Computed values

crystal	symmetry	case	theory	nearest-neighbor distance of P at the dislocation core, charge state +1 [Å]	Loewdin partial charge of the phosphorus atom at the dislocation core, for overall defect charge +1 [e]	lowest-energy site to core center distance (q = +1) [Å]	excess Voronoi volume of its most stable site in the clean dislocation core, for charge state +1 [%]
SiC	P63mc	phosphorus replacing silicon at the carbon-core 30° Shockley partial basal dislocation, 4H polytype, Burgers vector 1/3⟨1-100⟩, line along ⟨11-20⟩, glide plane (0001), core structure: glide set, with its core atoms paired along the line, one defect per 12.3 Å of line	DFT (r2SCAN)	1.75	1.31	4.3	-3.1